Simulation summary

According to HSE06, interstitial H near the interface of nitrided SiO2 on 4H-SiC(11-20) (1.5 Å into the 4H-SiC from interface 2, bonded to 1 N at charge +1, bonded to 2 Si at charge -1) (remark: one site in one model; a metastable level; this method missed its lab check) has a Fermi level above the 4H-SiC VBM at which charge states +1 and 0 have equal formation energy of 2.09 eV, a +1/0 ionization level below the CBM of 4H-SiC of 1.04 eV, a +1/0 trap level above the valence band edge of amorphous SiO2 of 4.69 eV and a trap depth below the conduction band of amorphous SiO2, +1/0 transition of 2.78 eV.